Compound; Space group; Case; Theory; Remark; Result
NaCa2PO; No. 123; -; SOGGA; without LO-TO splitting; ω_max(Γ) 496 cm-1
RbAlSe2; No. 140; -; PET-OMAD-S (machine-learned potential); -; "C44 12.78 GPa; ν_H 0.238; longitudinal wave velocity of the polycrystalline aggregate 3.331 km/s; polycrystalline transverse sound velocity 1.952 km/s; θ_D from the mean sound velocity 214.3 K"
Hf3Rh2Cu; No. 123; -; r2SCAN; -; "lattice parameter a 3.264 Å; c-axis lattice parameter 9.598 Å; calculated density 13.07 g/cm³; mean nearest-neighbour (NN) spacing 2.805 Å; average distance d_avg from Hf to the 8 nearest atoms 2.808 Å"
MoPt2; I4/mmm; on the lattice of TaPt2; PBEsol; -; "density of electronic states g(E) within roughly 0.2 eV on either side of the Fermi level 0.816 states/eV per atom; mean Fermi speed 2.161 10⁵ m/s"